Computed values

Compound, Space group, Case, Theory, Remark, Result
Sn3SiO8, No. 65, -, PW91, -, hole effective mass (harmonic mean over directions) 1.677 m0
GaVC2, Cm, "+4.5% biaxial strain in the (001) plane, other dimensions held", PBEsol, doubtful, hole effective mass (harmonic mean over directions) 1.589 m0
ferroselite (iron diselenide), -, -, MS2, -, hole effective mass (harmonic mean over directions) 0.648 m0
NaBiS2 (sodium bismuth disulfide), No. 141, "biaxially strained by +3% in the (001) plane, cell otherwise fixed", rVV10, -, hole effective mass (harmonic mean over directions) 0.202 m0
Na2TaNbO6, No. 148, -, PBE, doubtful, hole effective mass (harmonic mean over directions) 3.591 m0
SiO2, P6222, +2.25% shear strain between [1-100] and [11-20], PBE+D3(BJ), doubtful, hole effective mass (harmonic mean over directions) 3.052 m0
Mg4Zn4S5Se3, No. 160, -3% isotropic strain within the (0001) plane, PBEsol, -, hole effective mass (harmonic mean over directions) 0.539 m0; E_strain 15.14 meV atom⁻¹; average in-plane stress (σxx + σyy)/2 (tensile > 0) -3.712 GPa
W2MoS5Se, No. 8, [010] axis strained uniaxially by +2%, PBE, -, hole effective mass (harmonic mean over directions) 0.634 m0
BaSrZr2O6, No. 123, "biaxially strained by -4.5% in the (001) plane, cell otherwise fixed", LDA, doubtful, hole effective mass (harmonic mean over directions) 0.587 m0
Rb2ScAgCl6, No. 123, [110] axis strained uniaxially by +1%, PBEsol, -, "hole effective mass (harmonic mean over directions) 0.812 m0; E_strain 0.218 meV atom⁻¹; σ (uniaxial, tension positive) 0.330 GPa"
AgSbTi2O6, No. 146, -, PBE, -, hole effective mass (harmonic mean over directions) 1.542 m0
SnSi4Ge5, No. 119, -, r2SCAN, -, hole effective mass (harmonic mean over directions) 0.137 m0
AsCl3 (arsenous chloride), No. 19, -, r2SCAN+D3(BJ), doubtful, hole effective mass (harmonic mean over directions) 3.426 m0
Ba3Ti2SnO9, No. 123, +1.6% isotropic strain within the (100) plane, PBE, doubtful, hole effective mass (harmonic mean over directions) 1.304 m0
CdZnSnGeO6, R3, +3.6% shear strain between [0001] and [1-100], PBEsol, doubtful, hole effective mass (harmonic mean over directions) 2.344 m0
Li2TaNbO6, No. 146, +0.75% isotropic strain within the (0001) plane, PBE, -, hole effective mass (harmonic mean over directions) 1.950 m0; E_strain 0.621 meV atom⁻¹; average in-plane stress (σxx + σyy)/2 (tensile > 0) 1.581 GPa
Sr3SiSe, No. 156, under 2 GPa, PBE+D3(BJ), -, hole effective mass (harmonic mean over directions) 0.394 m0
Ta3NbN4O4, Cm, -, PBE, doubtful, hole effective mass (harmonic mean over directions) 1.226 m0
Si2GeO6, No. 5, +1.6% isotropic strain within the (001) plane, vdW-DF-C09, -, hole effective mass (harmonic mean over directions) 3.131 m0
InGe2SbS5, -, "sheet, +2.4% biaxial strain in its plane", GLLB-SC, doubtful, hole effective mass (harmonic mean over directions) 0.825 m0
gamma-tungstic oxide, -, "biaxially strained by +1.6% in the (001) plane, cell otherwise fixed", PBEsol, doubtful, hole effective mass (harmonic mean over directions) 1.691 m0
Pb2CuO2Br, No. 166, -, revTPSS, -, hole effective mass (harmonic mean over directions) 1.030 m0
KLaZr2O6, No. 51, +1.5% isotropic strain within the (001) plane, TPSS, doubtful, hole effective mass (harmonic mean over directions) 2.316 m0
Cs2SiSe3, C2/m, +1.8% shear strain between [001] and [010], PBE+D3(BJ), -, hole effective mass (harmonic mean over directions) 1.464 m0
Mg3Cd3SeTe5, No. 156, +3.6% isotropic strain within the (10-10) plane, GLLB-SC, -, hole effective mass (harmonic mean over directions) 0.361 m0
GeP (germanium monophosphide), -, "freestanding sheet, +0.5% in-plane biaxial strain", GLLB-SC, -, hole effective mass (harmonic mean over directions) 0.936 m0
Au2BiS3, No. 14, -, PBEsol, -, hole effective mass (harmonic mean over directions) 0.753 m0
WMoS2Se2, No. 187, [1-100] axis strained uniaxially by +0.75%, PBE+D3(BJ), -, "hole effective mass (harmonic mean over directions) 0.740 m0; E_strain 0.664 meV atom⁻¹; σ (uniaxial, tension positive) 1.520 GPa"
Cs2PbZnBr6, No. 87, -, PBE, doubtful, hole effective mass (harmonic mean over directions) 0.735 m0
HfZr2TiO8, No. 35, -, r2SCAN, -, hole effective mass (harmonic mean over directions) 2.053 m0
GaAl2N3, Cm, +3.6% biaxial strain in the (001) plane, PBE, -, hole effective mass (harmonic mean over directions) 0.607 m0; E_strain 30.42 meV atom⁻¹; average in-plane stress (σxx + σyy)/2 (tensile > 0) 11.75 GPa
Pb2BiTaO6, No. 25, -, PBEsol, -, hole effective mass (harmonic mean over directions) 1.336 m0